Computed values

* CH3CHNC(CH3)NC(CH2)CH3 adsorbed on Ni-terminated δ-Ni2Si(100) (axes b < a < c): rev-vdW-DF2 shortest C-Ni distance (adsorbate C, surface Ni) 2.01 Å, shortest N-Ni distance (adsorbate N, surface Ni) 1.96 Å, shortest N-Si distance (adsorbate N, surface Si) 1.83 Å, longest intra-adsorbate C-C bond length 1.52 Å, longest C–N bond in the adsorbed species 1.46 Å
* CpH adsorbed on bare NiAl(110), coverage 1.08 per nm², intact: rev-vdW-DF2 shortest adsorbate–surface C–Ni distance 2.06 Å
* CO adsorbed on the bare (111) facet of Ni, associative (non-dissociative) adsorption at 1.20 nm⁻²: vdW-DF2 shortest adsorbate–surface C–Ni distance 2.00 Å
* pyrrole adsorbed on bare NiSi(010), in the setting Pnma, whose b is the shortest axis, associative (non-dissociative) adsorption at 0.89 nm⁻²: rev-vdW-DF2 (remark: the thin slab distorts; the surface is metastable, as it has a lower form) shortest adsorbate–surface C–Ni distance 2.06 Å